Simulation summary

Ti2Rh3Sn (P-3m1) was studied in r2SCAN, where its bare intraband plasma frequency ħω_p equals 2.41 eV, its lowest bare plasma energy over all polarisations equals 2.26 eV, its lowest plasmon frequency equals 13.08 eV, its absorptance averaged over the solar spectrum in the opaque limit equals 48 %, its visible light transmission (VLT) through a 10 nm film equals 25 % and its width of the photon-energy range with hyperbolic dispersion equals 0.00 eV.
Within r2SCAN, VMn3Ru4 (Pmmm) is found to have a (ρλ)_max (worst transport axis) of 14.7 ×10⁻¹⁶ Ω m² and a transport spin polarisation of 26 %.
Within r2SCAN, LaRhAl4Si2 (P4/mmm) is found to have a density of states at the Fermi level of 0.31 per eV per atom.
Na3PSe3S (R3c) was studied in r2SCAN, where its in-plane (ab) electron effective mass equals 0.59 m0 and its effective electron mass in the c direction equals 0.66 m0.